Relaxed structures from a DFT study of Al(CH3)2Cl adsorbed on Al-terminated γ-TiAl(110) precovered with 17.5 Al per nm²

They can include metastable forms and reference structures, such as a clean host or a free molecule. Learned potentials proposed many of the starting structures, and made any amorphous part.

A slab (Al73C2ClH6Ti36), relaxed in rev-vdW-DF2 with the first 48 atoms held:
118
Lattice="12.1905 0 0 -4.0635 11.2331 0 0 0 30" pbc="T T F"
Al 0 1.404 6
Al 4.064 1.404 6
Al 8.127 1.404 6
Al 0 4.212 6
Al 4.064 4.212 6
Al 8.127 4.212 6
Al 0 7.021 6
Al 4.064 7.021 6
Al 8.127 7.021 6
Al 0 9.829 6
Al 4.064 9.829 6
Al 8.127 9.829 6
Ti 2.032 0 7.404
Ti 6.095 0 7.404
Ti 10.159 0 7.404
Ti 2.032 2.808 7.404
Ti 6.095 2.808 7.404
Ti 10.159 2.808 7.404
Ti -2.032 5.617 7.404
Ti 2.032 5.617 7.404
Ti 6.095 5.617 7.404
Ti -2.032 8.425 7.404
Ti 2.032 8.425 7.404
Ti 6.095 8.425 7.404
Al 0 1.404 8.808
Al 4.064 1.404 8.808
Al 8.127 1.404 8.808
Al 0 4.212 8.808
Al 4.064 4.212 8.808
Al 8.127 4.212 8.808
Al 0 7.021 8.808
Al 4.064 7.021 8.808
Al 8.127 7.021 8.808
Al 0 9.829 8.808
Al 4.064 9.829 8.808
Al 8.127 9.829 8.808
Ti 2.032 0 10.212
Ti 6.095 0 10.212
Ti 10.159 0 10.212
Ti 2.032 2.808 10.212
Ti 6.095 2.808 10.212
Ti 10.159 2.808 10.212
Ti -2.032 5.617 10.212
Ti 2.032 5.617 10.212
Ti 6.095 5.617 10.212
Ti -2.032 8.425 10.212
Ti 2.032 8.425 10.212
Ti 6.095 8.425 10.212
Al -0.001 1.403 11.625
Al 4.059 1.405 11.629
Al 8.132 1.406 11.629
Al 0.001 4.209 11.625
Al 4.059 4.21 11.625
Al 8.131 4.209 11.624
Al 0.003 7.019 11.617
Al 4.062 7.017 11.616
Al 8.126 7.015 11.615
Al 0.001 9.837 11.618
Al 4.066 9.835 11.618
Al 8.125 9.836 11.622
Ti 2.027 0 13.036
Ti 6.097 0.006 13.014
Ti 10.161 0.001 13.038
Ti 2.022 2.81 13.04
Ti 6.095 2.805 13.015
Ti 10.169 2.809 13.038
Ti -2.02 5.617 13.018
Ti 2.025 5.619 13.018
Ti 6.092 5.612 13.01
Ti -2.031 8.427 12.977
Ti 2.04 8.434 12.992
Ti 6.087 8.419 12.991
Al -0.001 1.402 14.375
Al 4.06 1.405 14.43
Al 8.131 1.402 14.432
Al 0.003 4.216 14.433
Al 4.056 4.211 14.426
Al 8.132 4.207 14.42
Al 0.007 7.036 14.39
Al 4.059 7.021 14.404
Al 8.126 7.012 14.39
Al 0.002 9.833 14.401
Al 4.066 9.827 14.411
Al 8.122 9.807 14.397
Al -2.024 8.41 15.792
Al 2.039 8.442 15.828
Al 6.082 8.383 15.821
Al 6.096 0.003 15.86
Al 2.018 2.815 15.896
Al 6.096 2.801 15.856
Al 10.174 2.788 15.895
Al -2.027 5.604 15.852
Al 2.029 5.638 15.859
Al 6.093 5.591 15.853
Al -2.034 11.212 15.905
Al 6.097 11.183 15.904
Al 8.133 9.702 17.243
Al -0.005 1.325 17.334
Al 4.082 1.414 17.335
Al 8.111 1.389 17.338
Al 4.066 4.218 17.331
Al 8.122 4.19 17.325
Al 0.004 4.299 17.274
Al 4.063 7.02 17.327
Al 8.128 6.975 17.31
Al -0.002 7.1 17.277
Al 0.005 9.844 17.325
Al 4.058 9.809 17.332
Cl -0.027 1.272 19.641
Al 0.007 3.662 19.857
H 2.58 3.525 20.131
H 9.622 3.607 20.15
C 1.762 4.032 20.668
C 10.461 4.081 20.685
H 1.983 5.111 20.669
H 10.276 5.167 20.696
H 1.785 3.685 21.715
H 10.435 3.726 21.729

A slab (Al73C2ClH6Ti36), relaxed in rev-vdW-DF2 with the first 48 atoms held:
118
Lattice="12.1905 0 0 -4.0635 11.2331 0 0 0 30" pbc="T T F"
Al 0 1.404 6
Al 4.064 1.404 6
Al 8.127 1.404 6
Al 0 4.212 6
Al 4.064 4.212 6
Al 8.127 4.212 6
Al 0 7.021 6
Al 4.064 7.021 6
Al 8.127 7.021 6
Al 0 9.829 6
Al 4.064 9.829 6
Al 8.127 9.829 6
Ti 2.032 0 7.404
Ti 6.095 0 7.404
Ti 10.159 0 7.404
Ti 2.032 2.808 7.404
Ti 6.095 2.808 7.404
Ti 10.159 2.808 7.404
Ti -2.032 5.617 7.404
Ti 2.032 5.617 7.404
Ti 6.095 5.617 7.404
Ti -2.032 8.425 7.404
Ti 2.032 8.425 7.404
Ti 6.095 8.425 7.404
Al 0 1.404 8.808
Al 4.064 1.404 8.808
Al 8.127 1.404 8.808
Al 0 4.212 8.808
Al 4.064 4.212 8.808
Al 8.127 4.212 8.808
Al 0 7.021 8.808
Al 4.064 7.021 8.808
Al 8.127 7.021 8.808
Al 0 9.829 8.808
Al 4.064 9.829 8.808
Al 8.127 9.829 8.808
Ti 2.032 0 10.212
Ti 6.095 0 10.212
Ti 10.159 0 10.212
Ti 2.032 2.808 10.212
Ti 6.095 2.808 10.212
Ti 10.159 2.808 10.212
Ti -2.032 5.617 10.212
Ti 2.032 5.617 10.212
Ti 6.095 5.617 10.212
Ti -2.032 8.425 10.212
Ti 2.032 8.425 10.212
Ti 6.095 8.425 10.212
Al 0.005 1.407 11.625
Al 4.062 1.407 11.625
Al 8.123 1.407 11.624
Al 0.004 4.211 11.628
Al 4.064 4.213 11.625
Al 8.123 4.211 11.629
Al -0.001 7.012 11.618
Al 4.066 7.014 11.622
Al 8.125 7.014 11.618
Al -0.003 9.831 11.617
Al 4.065 9.834 11.615
Al 8.129 9.832 11.616
Ti 6.084 -0.001 13.017
Ti 10.162 0.005 13.01
Ti 2.042 2.806 13.04
Ti 6.085 2.807 13.037
Ti 10.16 2.811 13.015
Ti 2.036 5.616 13.035
Ti 6.093 5.615 13.038
Ti 10.157 5.61 13.014
Ti -2.04 8.415 12.992
Ti 2.031 8.422 12.977
Ti 6.104 8.43 12.991
Ti -2.024 11.23 13.018
Al 0.007 1.405 14.425
Al 4.061 1.4 14.433
Al 8.122 1.41 14.42
Al 0.003 4.212 14.43
Al 4.064 4.215 14.374
Al 8.123 4.214 14.431
Al -0.002 7.017 14.4
Al 4.069 7.042 14.398
Al 8.124 7.022 14.411
Al -0.006 9.813 14.389
Al 4.065 9.837 14.39
Al 8.132 9.829 14.404
Al -2.039 8.407 15.828
Al 2.025 8.44 15.792
Al 6.109 8.465 15.822
Al 6.091 0.013 15.851
Al 10.161 0.024 15.853
Al 2.046 2.801 15.895
Al 6.08 2.829 15.895
Al 10.159 2.815 15.856
Al 2.034 5.638 15.903
Al 10.158 5.613 15.86
Al 6.093 5.666 15.905
Al -2.028 11.211 15.858
Al 4.058 7.146 17.244
Al 4.062 1.318 17.272
Al -0.002 1.398 17.331
Al 8.132 1.426 17.324
Al -0.018 4.202 17.335
Al 8.144 4.227 17.337
Al 4.063 4.292 17.334
Al -0.005 7.006 17.324
Al 8.133 7.041 17.332
Al 0.003 9.75 17.276
Al 8.128 9.829 17.326
Al 4.062 9.874 17.309
Cl 4.056 4.339 19.642
Al 4.079 1.95 19.855
H 6.653 2.075 20.123
H 1.505 2.012 20.155
H 2.155 0.448 20.696
H 6.052 0.487 20.65
C 2.343 1.534 20.687
C 5.835 1.568 20.659
H 2.321 1.887 21.732
H 5.862 1.907 21.708

A slab (Al73C2ClH6Ti36), relaxed in rev-vdW-DF2 with the first 48 atoms held:
118
Lattice="12.1905 0 0 -4.0635 11.2331 0 0 0 30" pbc="T T F"
Al 0 1.404 6
Al 4.064 1.404 6
Al 8.127 1.404 6
Al 0 4.212 6
Al 4.064 4.212 6
Al 8.127 4.212 6
Al 0 7.021 6
Al 4.064 7.021 6
Al 8.127 7.021 6
Al 0 9.829 6
Al 4.064 9.829 6
Al 8.127 9.829 6
Ti 2.032 0 7.404
Ti 6.095 0 7.404
Ti 10.159 0 7.404
Ti 2.032 2.808 7.404
Ti 6.095 2.808 7.404
Ti 10.159 2.808 7.404
Ti -2.032 5.617 7.404
Ti 2.032 5.617 7.404
Ti 6.095 5.617 7.404
Ti -2.032 8.425 7.404
Ti 2.032 8.425 7.404
Ti 6.095 8.425 7.404
Al 0 1.404 8.808
Al 4.064 1.404 8.808
Al 8.127 1.404 8.808
Al 0 4.212 8.808
Al 4.064 4.212 8.808
Al 8.127 4.212 8.808
Al 0 7.021 8.808
Al 4.064 7.021 8.808
Al 8.127 7.021 8.808
Al 0 9.829 8.808
Al 4.064 9.829 8.808
Al 8.127 9.829 8.808
Ti 2.032 0 10.212
Ti 6.095 0 10.212
Ti 10.159 0 10.212
Ti 2.032 2.808 10.212
Ti 6.095 2.808 10.212
Ti 10.159 2.808 10.212
Ti -2.032 5.617 10.212
Ti 2.032 5.617 10.212
Ti 6.095 5.617 10.212
Ti -2.032 8.425 10.212
Ti 2.032 8.425 10.212
Ti 6.095 8.425 10.212
Al 0 1.403 11.617
Al 4.063 1.406 11.622
Al 8.126 1.407 11.622
Al 0.002 4.214 11.619
Al 4.065 4.214 11.624
Al 8.129 4.214 11.626
Al 0 7.019 11.621
Al 4.065 7.018 11.623
Al 8.125 7.017 11.621
Al -0.001 9.828 11.62
Al 4.065 9.831 11.618
Al 8.126 9.831 11.619
Ti 6.095 0.001 13.005
Ti 10.157 0.006 13.015
Ti 2.031 2.809 13.013
Ti 6.097 2.811 13.023
Ti 10.168 2.811 13.009
Ti -2.025 5.613 13.019
Ti 2.03 5.615 13.022
Ti 6.097 5.616 13.025
Ti -2.041 8.421 13.007
Ti 2.034 8.425 13.003
Ti 6.098 8.43 13.01
Ti -2.036 11.229 13.012
Al 0.001 1.409 14.394
Al 4.068 1.398 14.416
Al 8.121 1.415 14.421
Al -0.005 4.204 14.403
Al 4.056 4.213 14.394
Al 8.127 4.212 14.412
Al -0.003 7.023 14.414
Al 4.066 7.026 14.419
Al 8.117 7.014 14.425
Al 0.001 9.824 14.403
Al 4.061 9.831 14.408
Al 8.125 9.829 14.418
Al 6.101 0.017 15.841
Al 2.031 2.799 15.827
Al 10.158 2.798 15.839
Al -2.037 8.415 15.847
Al 2.033 8.441 15.839
Al 6.093 2.825 15.896
Al 2.027 5.639 15.855
Al 6.088 5.601 15.902
Al 10.142 5.625 15.866
Al 6.09 8.405 15.85
Al -2.024 11.212 15.857
Al 6.076 11.206 15.861
Al 0.007 1.368 17.277
Al 4.092 1.393 17.288
Al 8.125 1.401 17.337
Al -0.02 4.246 17.261
Al 8.124 4.205 17.335
Al 4.071 7.03 17.305
Al 8.123 7.016 17.342
Al -0.002 7.05 17.313
Al 0.009 9.83 17.319
Al 4.055 9.83 17.325
Al 8.116 9.803 17.321
Al 3.842 4.202 17.471
H 2.054 0.706 19.638
Cl 2.687 4.249 19.623
Al 0.709 2.983 19.7
C 1.327 1.199 20.302
H 0.49 0.502 20.466
H -0.59 5.073 20.562
H 10.606 3.604 20.687
C -0.563 4.001 20.809
H 1.826 1.367 21.274
H -0.29 3.902 21.873

A slab (Al73C2ClH6Ti36), relaxed in rev-vdW-DF2 with the first 48 atoms held:
118
Lattice="12.1905 0 0 -4.0635 11.2331 0 0 0 30" pbc="T T F"
Al 0 1.404 6
Al 4.064 1.404 6
Al 8.127 1.404 6
Al 0 4.212 6
Al 4.064 4.212 6
Al 8.127 4.212 6
Al 0 7.021 6
Al 4.064 7.021 6
Al 8.127 7.021 6
Al 0 9.829 6
Al 4.064 9.829 6
Al 8.127 9.829 6
Ti 2.032 0 7.404
Ti 6.095 0 7.404
Ti 10.159 0 7.404
Ti 2.032 2.808 7.404
Ti 6.095 2.808 7.404
Ti 10.159 2.808 7.404
Ti -2.032 5.617 7.404
Ti 2.032 5.617 7.404
Ti 6.095 5.617 7.404
Ti -2.032 8.425 7.404
Ti 2.032 8.425 7.404
Ti 6.095 8.425 7.404
Al 0 1.404 8.808
Al 4.064 1.404 8.808
Al 8.127 1.404 8.808
Al 0 4.212 8.808
Al 4.064 4.212 8.808
Al 8.127 4.212 8.808
Al 0 7.021 8.808
Al 4.064 7.021 8.808
Al 8.127 7.021 8.808
Al 0 9.829 8.808
Al 4.064 9.829 8.808
Al 8.127 9.829 8.808
Ti 2.032 0 10.212
Ti 6.095 0 10.212
Ti 10.159 0 10.212
Ti 2.032 2.808 10.212
Ti 6.095 2.808 10.212
Ti 10.159 2.808 10.212
Ti -2.032 5.617 10.212
Ti 2.032 5.617 10.212
Ti 6.095 5.617 10.212
Ti -2.032 8.425 10.212
Ti 2.032 8.425 10.212
Ti 6.095 8.425 10.212
Al 0.003 1.406 11.628
Al 4.062 1.404 11.623
Al 8.121 1.408 11.628
Al 0.003 4.207 11.623
Al 4.066 4.211 11.623
Al 8.12 4.209 11.629
Al -0.001 7.019 11.614
Al 4.069 7.019 11.619
Al 8.123 7.016 11.618
Al -0.002 9.835 11.62
Al 4.068 9.836 11.617
Al 8.129 9.837 11.62
Ti 2.04 0.004 13.039
Ti 6.09 0.004 13.016
Ti 10.157 0.008 13.01
Ti 2.046 2.808 13.029
Ti 6.073 2.808 13.043
Ti 10.153 2.806 13.022
Ti 2.045 5.622 13.003
Ti 6.084 5.614 13.033
Ti 10.154 5.611 13.001
Ti -2.042 8.422 12.99
Ti 2.038 8.432 12.984
Ti 6.106 8.43 13.002
Al 0.01 1.404 14.393
Al 4.078 1.402 14.384
Al 8.13 1.407 14.413
Al 0.004 4.211 14.413
Al 4.055 4.209 14.435
Al 8.122 4.203 14.433
Al -0.007 7.018 14.378
Al 4.07 7.034 14.405
Al 8.123 7.018 14.405
Al 0.001 9.811 14.403
Al 4.083 9.835 14.404
Al 8.133 9.832 14.42
Al 2.015 5.617 15.819
Al 10.155 5.594 15.831
Al -2.04 8.399 15.816
Al 2.04 8.401 15.802
Al 6.109 8.438 15.839
Al 2.075 11.185 15.837
Al 10.175 0.01 15.872
Al 2.052 2.788 15.861
Al 6.069 2.81 15.894
Al 10.177 2.794 15.887
Al 6.089 5.638 15.889
Al -2.005 11.197 15.9
Al 8.172 1.411 17.311
Al -0.006 4.219 17.281
Al 8.139 4.218 17.335
Al 3.971 4.332 17.295
Al -0.005 6.983 17.296
Al 8.139 7.023 17.322
Al 4.054 7.095 17.295
Al -0.006 9.703 17.258
Al 4.078 9.842 17.325
Al 8.129 9.827 17.322
Al 4.232 1.22 17.375
Al 0.193 1.411 17.435
H 5.678 0.707 18.962
Al 3.46 2.888 19.442
C 4.901 1.304 19.48
Cl 1.526 1.645 19.599
H 5.519 2.051 20.018
H 4.437 0.619 20.207
C 3.635 3.775 21.183
H 4.594 4.312 21.256
H 2.829 4.512 21.322
H 3.577 3.051 22.011

A slab (Al73C2ClH6Ti36), relaxed in rev-vdW-DF2 with the first 48 atoms held:
118
Lattice="12.1905 0 0 -4.0635 11.2331 0 0 0 30" pbc="T T F"
Al 0 1.404 6
Al 4.064 1.404 6
Al 8.127 1.404 6
Al 0 4.212 6
Al 4.064 4.212 6
Al 8.127 4.212 6
Al 0 7.021 6
Al 4.064 7.021 6
Al 8.127 7.021 6
Al 0 9.829 6
Al 4.064 9.829 6
Al 8.127 9.829 6
Ti 2.032 0 7.404
Ti 6.095 0 7.404
Ti 10.159 0 7.404
Ti 2.032 2.808 7.404
Ti 6.095 2.808 7.404
Ti 10.159 2.808 7.404
Ti -2.032 5.617 7.404
Ti 2.032 5.617 7.404
Ti 6.095 5.617 7.404
Ti -2.032 8.425 7.404
Ti 2.032 8.425 7.404
Ti 6.095 8.425 7.404
Al 0 1.404 8.808
Al 4.064 1.404 8.808
Al 8.127 1.404 8.808
Al 0 4.212 8.808
Al 4.064 4.212 8.808
Al 8.127 4.212 8.808
Al 0 7.021 8.808
Al 4.064 7.021 8.808
Al 8.127 7.021 8.808
Al 0 9.829 8.808
Al 4.064 9.829 8.808
Al 8.127 9.829 8.808
Ti 2.032 0 10.212
Ti 6.095 0 10.212
Ti 10.159 0 10.212
Ti 2.032 2.808 10.212
Ti 6.095 2.808 10.212
Ti 10.159 2.808 10.212
Ti -2.032 5.617 10.212
Ti 2.032 5.617 10.212
Ti 6.095 5.617 10.212
Ti -2.032 8.425 10.212
Ti 2.032 8.425 10.212
Ti 6.095 8.425 10.212
Al -0.001 1.404 11.606
Al 4.059 1.413 11.611
Al 8.125 1.417 11.608
Al 0.004 4.219 11.625
Al 4.059 4.221 11.631
Al 8.128 4.222 11.635
Al 0.007 7.02 11.637
Al 4.062 7.017 11.636
Al 8.127 7.013 11.642
Al 0.001 9.818 11.618
Al 4.063 9.821 11.614
Al 8.129 9.812 11.616
Ti 6.086 0.013 12.965
Ti 10.162 0.003 12.968
Ti 2.011 2.8 13.005
Ti 6.091 2.814 13.014
Ti 10.173 2.813 13.001
Ti -2.002 5.615 13.049
Ti -2.013 8.411 13.043
Ti 2.039 8.428 13.044
Ti 6.087 8.422 13.031
Ti -2.035 11.22 12.973
Ti 2.033 5.62 13.066
Ti 6.073 5.617 13.077
Al -0.005 1.373 14.365
Al 4.043 1.402 14.38
Al 8.117 1.415 14.369
Al -0.001 4.202 14.437
Al 4.03 4.2 14.384
Al 8.127 4.223 14.426
Al 4.066 7.031 14.421
Al 8.13 7.008 14.446
Al 0.013 9.839 14.391
Al 8.133 9.81 14.392
Al 4.064 9.866 14.361
Al 0.026 7.019 14.476
Al 6.083 0.09 15.769
Al 1.981 2.743 15.817
Al 10.123 2.756 15.805
Al -2.033 11.167 15.792
Al 6.098 11.211 15.774
Al 6.089 2.853 15.881
Al -1.989 5.592 15.897
Al 2.039 5.634 15.9
Al -1.997 8.387 15.901
Al 6.091 8.427 15.863
Al 2.092 8.515 15.883
Al 6.038 5.619 15.954
Al 4.051 10.003 17.195
Al -0.011 1.223 17.271
Al 4.055 1.387 17.272
Al 8.118 1.457 17.309
Al -0.119 3.931 17.287
Al 8.142 4.216 17.332
Al 8.134 6.999 17.335
Al 8.132 9.764 17.319
Al 0.019 9.93 17.289
Al 3.836 4.101 17.351
Al 4.118 7.13 17.399
Al 0.164 7.202 17.417
Al 0.622 5.374 19.305
C 4.479 7.271 19.362
Cl 2.779 4.44 19.512
H 5.178 8.106 19.531
H 4.926 6.355 19.774
H 3.552 7.483 19.918
C 0.012 5.521 21.165
H -1.034 5.866 21.195
H 0.072 4.551 21.68
H 0.623 6.244 21.727
